DFT results

Hf2CSi (P63/mmc) was studied in PET-OMat-S (machine-learned potential), where its arithmetic mean of the Voigt and Reuss shear moduli equals 97.78 GPa, its Young's modulus (Voigt–Reuss–Hill average) equals 244.2 GPa, its elastic stiffness coefficient c11 equals 260.2 GPa, its elastic stiffness coefficient c12 equals 98.33 GPa, its elastic stiffness coefficient c13 equals 108.1 GPa and its elastic stiffness coefficient c33 equals 315.8 GPa.
Within PET-OMat-S (machine-learned potential), Ag2Cd4InGaSe8 (Amm2) is found to have an arithmetic mean of the Voigt and Reuss shear moduli of 15.48 GPa, a Young's modulus (Voigt–Reuss–Hill average) of 41.65 GPa, a maximum phonon frequency at Γ (simulation cell) of 214.9 cm⁻¹, an energy of mixing ΔE_mix (reference states: AgCd2GaSe4 and AgCd2InSe4, both in space group I-42m) of 2.626 meV per atom, a νH of 0.345 and a longitudinal acoustic velocity (polycrystalline average) of 3.491 km/s.
Within PET-OMat-S (machine-learned potential), monoclinic intermetallic VIr8Ni2 (C2/m, no. 12) is found to have an arithmetic mean of the Voigt and Reuss shear moduli of 159.5 GPa, a Young's modulus (Voigt–Reuss–Hill average) of 406.6 GPa, a νH of 0.275, a longitudinal acoustic velocity (polycrystalline average) of 5.242 km/s, an aggregate shear-wave velocity VS of 2.921 km/s and a θD from the mean sound velocity of 403.9 K.
monoclinic CsLi3Ta2Nb2S12 (C2/m, no. 12) was studied in MACE-MPA-0 (machine-learned potential), where its arithmetic mean of the Voigt and Reuss shear moduli equals 30.36 GPa, its Young's modulus (Voigt–Reuss–Hill average) equals 77.83 GPa, its maximum phonon frequency at Γ (simulation cell) equals 387.9 cm⁻¹, its νH equals 0.282, its longitudinal acoustic velocity (polycrystalline average) equals 4.778 km/s and its aggregate shear-wave velocity VS equals 2.634 km/s.
Within SevenNet-l3i5+D3(BJ) (machine-learned potential), monoclinic lanthanum scandium oxide (P21/m, no. 11) is found to have an arithmetic mean of the Voigt and Reuss shear moduli of 42.92 GPa, a Young's modulus (Voigt–Reuss–Hill average) of 111.3 GPa, a νH of 0.296, a longitudinal acoustic velocity (polycrystalline average) of 5.500 km/s, an aggregate shear-wave velocity VS of 2.959 km/s and a θD from the mean sound velocity of 392.7 K.
tetragonal sodium copper carbide NaCuC2 (P4/mmm, no. 123) was studied in MACE-MPA-0 (machine-learned potential), where its arithmetic mean of the Voigt and Reuss shear moduli equals 22.20 GPa, its Young's modulus (Voigt–Reuss–Hill average) equals 56.54 GPa, its elastic stiffness coefficient c11 equals 42.27 GPa, its elastic stiffness coefficient c12 equals 7.38 GPa, its elastic stiffness coefficient c13 equals 8.32 GPa and its elastic stiffness coefficient c33 equals 398.5 GPa.
Within EAM (force field), rhombohedral intermetallic Ag3Cu (R-3m, no. 166) is found to have an arithmetic mean of the Voigt and Reuss shear moduli of 36.69 GPa, a Young's modulus (Voigt–Reuss–Hill average) of 99.67 GPa, an elastic stiffness coefficient c11 of 181.4 GPa, an elastic stiffness coefficient c12 of 91.57 GPa, an elastic stiffness coefficient c13 of 81.44 GPa and an elastic stiffness coefficient c33 of 185.0 GPa.
tetragonal Zr2Rh2SbAs (P-4m2, no. 115) was studied in r2SCAN, where its arithmetic mean of the Voigt and Reuss shear moduli equals 66.29 GPa, its Young's modulus (Voigt–Reuss–Hill average) equals 173.8 GPa, its energy of mixing ΔE_mix (reference states: ZrRhSb and ZrRhAs, both in space group F-43m) equals 23.02 meV per atom, its νH equals 0.311, its longitudinal acoustic velocity (polycrystalline average) equals 5.433 km/s and its aggregate shear-wave velocity VS equals 2.846 km/s.
Within HSE06, monoclinic Ba3La3AsP2Se3 (Cm, no. 8) is found to have an arithmetic mean of the Voigt and Reuss shear moduli of 32.04 GPa, a Young's modulus (Voigt–Reuss–Hill average) of 79.89 GPa, an energy of mixing ΔE_mix (reference states: BaLaPSe and BaLaAsSe, both in space group R3m) of 0.700 meV per atom, a νH of 0.247, a longitudinal acoustic velocity (polycrystalline average) of 4.293 km/s and an aggregate shear-wave velocity VS of 2.490 km/s.
Within PET-OMat-S (machine-learned potential), NbMoN (P4/nmm) is found to have an arithmetic mean of the Voigt and Reuss shear moduli of 141.3 GPa, a Young's modulus (Voigt–Reuss–Hill average) of 362.6 GPa, an elastic stiffness coefficient c11 of 456.5 GPa, an elastic stiffness coefficient c12 of 229.9 GPa, an elastic stiffness coefficient c13 of 162.9 GPa and an elastic stiffness coefficient c33 of 491.0 GPa.
tetragonal hafnium iron germanide HfFe4Ge6 (I-42m, no. 121) was studied in PBEsol, where its arithmetic mean of the Voigt and Reuss shear moduli equals 100.7 GPa, its Young's modulus (Voigt–Reuss–Hill average) equals 252.1 GPa, its elastic stiffness coefficient c11 equals 323.0 GPa, its elastic stiffness coefficient c12 equals 74.56 GPa and its elastic stiffness coefficient c13 equals 107.0 GPa.
trigonal rubidium lead thallium bromide RbPbTlBr6 (P312, no. 149) was studied in PET-OMAD-S (machine-learned potential), where its arithmetic mean of the Voigt and Reuss shear moduli equals 3.88 GPa, its Young's modulus (Voigt–Reuss–Hill average) equals 10.47 GPa, its elastic stiffness coefficient c11 equals 20.38 GPa, its elastic stiffness coefficient c12 equals 14.87 GPa, its elastic stiffness coefficient c13 equals 7.63 GPa and its elastic stiffness coefficient c33 equals 11.80 GPa.
Within PET-MAD-S 1.6 (machine-learned potential), orthorhombic calcium tantalum nitride Ca3TaN3 (Cmcm, no. 63) is found to have an arithmetic mean of the Voigt and Reuss shear moduli of 49.73 GPa, a Young's modulus (Voigt–Reuss–Hill average) of 124.5 GPa, a νH of 0.251, a longitudinal acoustic velocity (polycrystalline average) of 5.566 km/s, an aggregate shear-wave velocity VS of 3.208 km/s and a θD from the mean sound velocity of 413.7 K.
Within PBEsol, rhombohedral silver orthotellurate (R-3, no. 148) is found to have an arithmetic mean of the Voigt and Reuss shear moduli of 16.90 GPa, a Young's modulus (Voigt–Reuss–Hill average) of 46.84 GPa, an elastic stiffness coefficient c11 of 101.9 GPa, an elastic stiffness coefficient c12 of 50.08 GPa, an elastic stiffness coefficient c13 of 62.19 GPa and an elastic stiffness coefficient c33 of 71.75 GPa.
orthorhombic Sc3As2Se (Immm, no. 71) was studied in PET-OMat-S (machine-learned potential), where its arithmetic mean of the Voigt and Reuss shear moduli equals 52.61 GPa, its Young's modulus (Voigt–Reuss–Hill average) equals 130.5 GPa, its νH equals 0.240, its longitudinal acoustic velocity (polycrystalline average) equals 5.616 km/s, its aggregate shear-wave velocity VS equals 3.285 km/s and its θD from the mean sound velocity equals 395.3 K.
Within r2SCAN, orthorhombic LiB6C (Amm2, no. 38) is found to have an arithmetic mean of the Voigt and Reuss shear moduli of 194.3 GPa, a Young's modulus (Voigt–Reuss–Hill average) of 442.4 GPa, a νH of 0.139, a longitudinal acoustic velocity (polycrystalline average) of 14.07 km/s, an aggregate shear-wave velocity VS of 9.111 km/s and a θD from the mean sound velocity of 1525 K.
SrRuPF (P4/nmm) was studied in PET-MAD-S 1.6 (machine-learned potential), where its arithmetic mean of the Voigt and Reuss shear moduli equals 45.20 GPa, its Young's modulus (Voigt–Reuss–Hill average) equals 114.9 GPa, its elastic stiffness coefficient c11 equals 176.1 GPa, its elastic stiffness coefficient c12 equals 70.38 GPa, its elastic stiffness coefficient c13 equals 51.00 GPa and its elastic stiffness coefficient c33 equals 97.68 GPa.
monoclinic BaY2SeS2 (C2/m, no. 12) was studied in SevenNet-l3i5 (machine-learned potential), where its arithmetic mean of the Voigt and Reuss shear moduli equals 31.21 GPa, its Young's modulus (Voigt–Reuss–Hill average) equals 80.66 GPa, its maximum phonon frequency at Γ (simulation cell) equals 268.0 cm⁻¹, its energy of mixing ΔE_mix (reference states: BaY2S3 and BaY2Se3, both in space group P-3m1) equals -7.426 meV per atom, its νH equals 0.292 and its longitudinal acoustic velocity (polycrystalline average) equals 4.620 km/s.
Within PET-MAD-S 1.6 (machine-learned potential), tetragonal intermetallic Rh2Pd (I4/mmm, no. 139) is found to have an arithmetic mean of the Voigt and Reuss shear moduli of 108.5 GPa, a Young's modulus (Voigt–Reuss–Hill average) of 280.2 GPa, an elastic stiffness coefficient c11 of 382.5 GPa, an elastic stiffness coefficient c12 of 116.4 GPa, an elastic stiffness coefficient c13 of 175.5 GPa and an elastic stiffness coefficient c33 of 319.2 GPa.
Within MACE-MPA-0 (machine-learned potential), tetragonal intermetallic Zr5AgIn4 (P4/mmm, no. 123) is found to have an arithmetic mean of the Voigt and Reuss shear moduli of 43.54 GPa, a Young's modulus (Voigt–Reuss–Hill average) of 113.8 GPa, an elastic stiffness coefficient c11 of 148.7 GPa, an elastic stiffness coefficient c12 of 63.91 GPa, an elastic stiffness coefficient c13 of 80.66 GPa and an elastic stiffness coefficient c33 of 132.5 GPa.
Within Tersoff (force field), Si11Ge (C2) is found to have an arithmetic mean of the Voigt and Reuss shear moduli of 29.85 GPa, a Young's modulus (Voigt–Reuss–Hill average) of 74.42 GPa, a maximum phonon frequency at Γ (simulation cell) of 527.3 cm⁻¹, a νH of 0.246, an empirical-model Hv of 4.508 GPa and a longitudinal acoustic velocity (polycrystalline average) of 5.681 km/s.
Within EAM (force field), Co4NiPd3 (P-6m2) is found to have an arithmetic mean of the Voigt and Reuss shear moduli of 51.86 GPa, a Young's modulus (Voigt–Reuss–Hill average) of 140.9 GPa, an elastic stiffness coefficient c11 of 252.1 GPa, an elastic stiffness coefficient c12 of 150.9 GPa, an elastic stiffness coefficient c13 of 112.5 GPa and an elastic stiffness coefficient c33 of 248.1 GPa.
Within SevenNet-0 (machine-learned potential), tetragonal intermetallic FeRh2Al3 (P4/mmm, no. 123) is found to have an arithmetic mean of the Voigt and Reuss shear moduli of 47.81 GPa, a Young's modulus (Voigt–Reuss–Hill average) of 130.1 GPa, an elastic stiffness coefficient c11 of 181.0 GPa, an elastic stiffness coefficient c12 of 141.6 GPa, an elastic stiffness coefficient c13 of 140.1 GPa and an elastic stiffness coefficient c33 of 197.8 GPa.
orthorhombic Zr3Ir2NiZnAl2 (Amm2, no. 38) was studied in MACE-MPA-0 (machine-learned potential), where its arithmetic mean of the Voigt and Reuss shear moduli equals 52.14 GPa, its Young's modulus (Voigt–Reuss–Hill average) equals 139.2 GPa, its νH equals 0.335, its longitudinal acoustic velocity (polycrystalline average) equals 4.795 km/s, its aggregate shear-wave velocity VS equals 2.386 km/s and its θD from the mean sound velocity equals 311.0 K.
AgCu2Al (Pmmn) was studied in PET-OMat-S (machine-learned potential), where its arithmetic mean of the Voigt and Reuss shear moduli equals 39.19 GPa, its Young's modulus (Voigt–Reuss–Hill average) equals 106.0 GPa, its νH equals 0.352, its longitudinal acoustic velocity (polycrystalline average) equals 4.688 km/s, its aggregate shear-wave velocity VS equals 2.242 km/s and its θD from the mean sound velocity equals 311.8 K.
orthorhombic KSrBrI2 (Cmcm, no. 63) was studied in PBEsol, where its arithmetic mean of the Voigt and Reuss shear moduli equals 7.01 GPa, its Young's modulus (Voigt–Reuss–Hill average) equals 18.29 GPa and its νH equals 0.305.
Within PET-OMat-S (machine-learned potential), tetragonal intermetallic Ti2NbCo (P4/mmm, no. 123) is found to have an arithmetic mean of the Voigt and Reuss shear moduli of 39.94 GPa, a Young's modulus (Voigt–Reuss–Hill average) of 109.9 GPa, an elastic stiffness coefficient c11 of 200.2 GPa, an elastic stiffness coefficient c12 of 154.5 GPa, an elastic stiffness coefficient c13 of 110.8 GPa and an elastic stiffness coefficient c33 of 185.6 GPa.
ScInGa2O6 (Imm2) was studied in MACE-MPA-0 (machine-learned potential), where its arithmetic mean of the Voigt and Reuss shear moduli equals 72.06 GPa, its Young's modulus (Voigt–Reuss–Hill average) equals 188.7 GPa, its maximum phonon frequency at Γ (simulation cell) equals 628.2 cm⁻¹, its energy of mixing ΔE_mix (reference states: InGaO3 and ScGaO3, both in space group P63/mmc) equals 14.62 meV per atom, its νH equals 0.309 and its longitudinal acoustic velocity (polycrystalline average) equals 6.819 km/s.
monoclinic dilithium peroxide (C2/m, no. 12) was studied in PBEsol, where its arithmetic mean of the Voigt and Reuss shear moduli equals 35.24 GPa, its Young's modulus (Voigt–Reuss–Hill average) equals 90.76 GPa, its νH equals 0.288, its longitudinal acoustic velocity (polycrystalline average) equals 7.401 km/s, its aggregate shear-wave velocity VS equals 4.041 km/s and its θD from the mean sound velocity equals 649.3 K.
orthorhombic LaCu2AsP (Cmcm, no. 63) was studied in MACE-MPA-0 (machine-learned potential), where its arithmetic mean of the Voigt and Reuss shear moduli equals 32.20 GPa, its Young's modulus (Voigt–Reuss–Hill average) equals 85.81 GPa, its maximum phonon frequency at Γ (simulation cell) equals 258.5 cm⁻¹, its energy of mixing ΔE_mix (reference states: LaCu2P2 and LaCu2As2, both in space group I4/mmm) equals -5.371 meV per atom, its νH equals 0.332 and its longitudinal acoustic velocity (polycrystalline average) equals 4.307 km/s.
Within SevenNet-0 (machine-learned potential), monoclinic ordered Sr1.5Ca1.5Sn5 (C2, no. 5) is found to have an arithmetic mean of the Voigt and Reuss shear moduli of 6.12 GPa, a Young's modulus (Voigt–Reuss–Hill average) of 17.16 GPa, a maximum phonon frequency at Γ (simulation cell) of 133.1 cm⁻¹, an energy of mixing ΔE_mix (reference states: Sr3Sn5 and Ca3Sn5, both in space group Cmcm) of 9.513 meV per atom, a νH of 0.402 and a longitudinal acoustic velocity (polycrystalline average) of 2.640 km/s.
monoclinic ordered Hg0.5Zn0.5Se (Cm, no. 8) was studied in PBEsol, where its arithmetic mean of the Voigt and Reuss shear moduli equals 20.18 GPa, its Young's modulus (Voigt–Reuss–Hill average) equals 54.18 GPa, its νH equals 0.343, its longitudinal acoustic velocity (polycrystalline average) equals 3.485 km/s, its aggregate shear-wave velocity VS equals 1.705 km/s and its θD from the mean sound velocity equals 194.1 K.